At the GGA-PBEsol level, Sn2Si2CGe3 in R3m (biaxially strained by -3% in the (0001) plane) shows a perpendicular strain ε_⊥ along the (0001) normal of 1.423 %.
At the LDA level, TiHfSr3O7 in I4mm shows a m_e* of 0.65 m_0.